{"compound": "aqueous [Mn(H2PO4)(OH)(H2O)4]⁺", "system": "octahedral, quintet, ligand bound by 1 phosphoryl O, protonated at phosphoryl O ×2; ligand, in any protonation state: phosphate", "method": "ωB97M-V/SMD//B3LYP-D4 with no outer waters", "HOMO level [eV]": -10.867, "orbital energy of the possibly diffuse LUMO [eV]": -1.171, "continuum solvation free energy ΔG_solv [kJ/mol]": -401.9, "dipole moment relative to the centre of mass [D]": 15.07}
{"compound": "polar Pca2₁ ZrO2 with cation-site fractions of 12.5% Y and 6.25% W", "system": "stress-free, one quasi-random Zr26Y4W2O64 cell, lowest unconstrained path found for polarization reversal in 32 formula units", "method": "HSE06 on r2SCAN+rVV10 geometries", "calculated E_g (at the transition state) [eV]": 4.01}